Task: estimate the PBE+D3(BJ) result for W3MoS8 (Imm2) (-2% biaxial strain in the (010) plane).
Answer: lattice parameter a 3.090 Å, lattice parameter b 24.41 Å, c-axis lattice parameter 5.353 Å, volumetric mass density 7.433 g/cm3, average nearest-neighbor distance 2.393 Å and shortest Mo–neighbor distance in the first coordination shell 2.389 Å

In the lab, unstrained PbSn4S5 (montesite) shows a density of 5.66 g/cm³ (natural, massive; species status uncertain).
Task: estimate the PBEsol result for PbSn4S5 (I4/mmm) (+0.8% biaxial strain in the (001) plane).
Answer: lattice parameter a 4.114 Å, c-axis lattice parameter 28.82 Å, volumetric mass density 5.733 g/cm3, average nearest-neighbor distance 2.846 Å, shortest S–neighbor distance in the first coordination shell 2.822 Å and largest S–ligand distance in the first coordination shell 2.950 Å

Task: estimate the PBE+D3(BJ) result for WSnS4 (Pmma, orthorhombic) (+1% axial strain in the [010] direction).
Answer: lattice parameter a 10.81 Å, lattice parameter b 3.385 Å, c-axis lattice parameter 6.517 Å, volumetric mass density 5.999 g/cm3, average nearest-neighbor distance 2.439 Å and shortest S–neighbor distance in the first coordination shell 2.353 Å

Q: What does PBEsol give for CuZrWO6 (P4_2nm, tetragonal) ((110)-plane biaxial strain: +1%)?
A: The lattice parameter a is 4.773 Å, the c-axis lattice parameter is 9.199 Å, the volumetric mass density is 6.888 g/cm3, the average nearest-neighbor distance is 1.953 Å, the shortest O–neighbor distance in the first coordination shell is 1.893 Å and the largest O–ligand distance in the first coordination shell is 2.133 Å.

Q: What does PBE give for NaSbSTe (Pmm2, orthorhombic) (at 6 GPa)?
A: The lattice parameter a is 4.152 Å, the lattice parameter b is 5.567 Å, the c-axis lattice parameter is 12.34 Å, the volumetric mass density is 5.316 g/cm3, the average nearest-neighbor distance is 2.753 Å and the shortest Na–neighbor distance in the first coordination shell is 2.679 Å.

Q: What does PBEsol give for AuIn4 (C2/m) (-1.6% uniaxial strain along [010])?
A: The lattice parameter a is 6.225 Å, the lattice parameter b is 3.511 Å, the c-axis lattice parameter is 11.17 Å, the volumetric mass density is 9.094 g/cm3, the average nearest-neighbor distance is 2.932 Å and the shortest Au–neighbor distance in the first coordination shell is 2.801 Å.

Task: estimate the PBEsol result for PbSi3C2Ge2 (Amm2, orthorhombic) (at 10 GPa).
Answer: lattice parameter a 3.727 Å, lattice parameter b 6.288 Å, c-axis lattice parameter 10.62 Å, volumetric mass density 6.149 g/cm3, average nearest-neighbor distance 2.037 Å and mean Pb-site bond distance (CN = 2) 2.224 Å

Q: What does PBE+D3(BJ) give for Nb2S2TeSe (R3m) (+0.75% biaxial strain in the (0001) plane)?
A: The lattice parameter a is 3.448 Å, the c-axis lattice parameter is 73.57 Å, the volumetric mass density is 6.003 g/cm3, the average nearest-neighbor distance is 2.543 Å, the shortest Se–neighbor distance in the first coordination shell is 2.621 Å and the largest Se–ligand distance in the first coordination shell is 2.623 Å.

Task: estimate the PBEsol result for CuGaOTe (P3m1, trigonal) (at 4.5 GPa).
Answer: lattice parameter a 3.496 Å, c-axis lattice parameter 6.482 Å, volumetric mass density 6.701 g/cm3, average nearest-neighbor distance 2.132 Å, shortest Te–neighbor distance in the first coordination shell 2.499 Å and largest Te–ligand distance in the first coordination shell 2.739 Å

Task: estimate the rev-vdW-DF2 result for Ge2Y2Te5 (P-3m1, trigonal).
Answer: lattice parameter a 4.297 Å, c-axis lattice parameter 17.39 Å, volumetric mass density 5.738 g/cm3, average nearest-neighbor distance 2.990 Å, shortest Y–neighbor distance in the first coordination shell 2.966 Å and largest Y–ligand distance in the first coordination shell 3.209 Å

Experiment gives ZnCO3 (R-3c) a = 4.653, c = 15.026 Å (smithsonite) and a density of 4.42 g/cm³.
Task: estimate the PBEsol result for smithsonite (zinc carbonate).
Answer: lattice parameter a 4.665 Å, c-axis lattice parameter 14.88 Å, volumetric mass density 4.455 g/cm3, average nearest-neighbor distance 1.456 Å, shortest Zn–neighbor distance in the first coordination shell 2.105 Å and largest Zn–ligand distance in the first coordination shell 2.105 Å

Q: What does r²SCAN give for MoAg (Pmma)?
A: The lattice parameter a is 4.604 Å, the lattice parameter b is 2.683 Å, the c-axis lattice parameter is 5.270 Å, the volumetric mass density is 10.40 g/cm3 and the average nearest-neighbor distance is 2.669 Å.

In experiments on unstrained GdVO4 (ZrSiO4 type, I41/amd), a = 7.18, c = 6.3 Å. In experiments on unstrained GdVO4 (zircon, I41/amd), the density is 5.48 g/cm³ (single crystal).
Q: What does PBE give for GdVO4 (I41/amd) (-1% biaxial strain in the (110) plane)?
A: The lattice parameter a is 7.293 Å, the c-axis lattice parameter is 6.314 Å, the volumetric mass density is 5.386 g/cm3, the average nearest-neighbor distance is 1.829 Å, the shortest V–neighbor distance in the first coordination shell is 1.721 Å and the largest V–ligand distance in the first coordination shell is 1.721 Å.

Q: What does PBE give for Pb6SeS5 (C2/m, monoclinic) ((010)-plane biaxial strain: -1.5%)?
A: The lattice parameter a is 7.290 Å, the lattice parameter b is 12.97 Å, the c-axis lattice parameter is 7.291 Å, the volumetric mass density is 7.575 g/cm3, the average nearest-neighbor distance is 2.965 Å and the shortest S–neighbor distance in the first coordination shell is 2.920 Å.

Task: estimate the PBEsol result for AgIn4AuSn4 (C2, monoclinic).
Answer: lattice parameter a 6.429 Å, lattice parameter b 11.99 Å, c-axis lattice parameter 6.363 Å, volumetric mass density 8.387 g/cm3, average nearest-neighbor distance 2.841 Å and cell angle beta (conventional cell) 90.16 deg

Q: What does r²SCAN give for Li2TaNbO6 (C2, monoclinic)?
A: The lattice parameter a is 5.050 Å, the lattice parameter b is 9.628 Å, the c-axis lattice parameter is 5.038 Å, the volumetric mass density is 5.327 g/cm3, the average nearest-neighbor distance is 1.980 Å and the cell angle beta (conventional cell) is 102.4 deg.